Simulation summary

With LAK on r2SCAN geometries, we obtain for an O atom (bonded to 2 In, 1 Ga and 1 Zn; 3.59 Å from the defect) at interstitial H (charge -1; as H on metal; nearest metals In at 1.8 Å, In at 1.9 Å, Ga at 3.1 Å, Ga at 3.2 Å and Zn at 3.4 Å) in amorphous InGaZnO4 (remark: such values missed their lab check; a learned potential made the glass; usually not the lowest form at this charge; includes a lasting rearrangement of the glass; the sign means little, as η is near 1) a quadrupole coupling C_Q of ¹⁷O of -1.34 MHz.